{"formula": "MgCd2Se2S", "sg": "Cmc21", "case": "(310) surface, ending in CdSe over MgCdSeS", "xc": "r²SCAN+rVV10", "outer atoms move out from slab middle (Se) [Å]": 0.22, "outer atoms move out from slab middle (Cd) [Å]": -0.60}
{"formula": "SmCoO3", "sg": "Pnma", "case": "(010) surface, ending in half a plane of Co over O", "xc": "r²SCAN+U", "outer atoms move out from slab middle (Co) [Å]": -0.14}